| Formula | System | Theory | Remark | Most stable defect charge state at the valence-band edge of 4H-SiC [e] | Stable charge state at the CBM of 4H-SiC [e] |
|---|---|---|---|---|---|
| near-interface C dangling bond (top-layer C_Si, three C–C back bonds) in model 4 of polar-face 4H-SiC/SiO₂ | 1.1 Å from the SiO₂/4H-SiC(0001) Si-face interface (interface 1), on the 4H-SiC side | HSE | one site in one model; shallow levels aren't counted | 1 | 0.00 |
| O vacancy near the Al₂O₃/4H-SiC(0001) interface | 0.5 Å into the amorphous Al2O3 from interface 2, the C face, (000-1), of 4H-SiC against Al2O3, at a site bonded to 1 Al + 1 C | TASK | one site in one model; shallow levels aren't counted | 0.00 | -2 |